{"compound": "amorphous HfO2 surface with an OH density of 6.7 nm⁻²", "system": "reaction C8H11O3Si* + H* → C8H12O3Si at a full inhibitor layer of trimethoxy(phenyl)silane (bound by SiPh(OMe)3 + H* → SiC8H11O2* + CH4O; 2.5 per nm²), 1.19 nm² cell", "method": "transition-state theory on ωB97M-V//r2SCAN+rVV10", "remark": "r2SCAN+rVV10 missed its lab check on layers' densities and losses; one patch of a glass that a learned potential made; with estimated vibrations", "Arrhenius activation energy for product desorption into the gas phase at 250 °C [eV]": 1.43, "log10(k_des/s⁻¹) of the gaseous product at 250 °C": 6.5}
{"compound": "amorphous SiO2 surface with an OH density of 4.1 nm⁻²", "system": "reaction O-H* + Y(MeCp)3 → O-Y(MeCp)2* + MeCpH (Y(MeCp)3 = tris(methylcyclopentadienyl)yttrium), 1.45 nm² cell, gas at 10 Pa", "method": "transition-state theory on optB88-vdW//r2SCAN+rVV10", "remark": "not checked against measurements; one patch of a glass that a learned potential made; the slab has a lower form", "Arrhenius activation energy for product desorption into the gas phase at 250 °C [eV]": 0.92, "log10(k_des/s⁻¹) of the gaseous product at 250 °C": 8.8}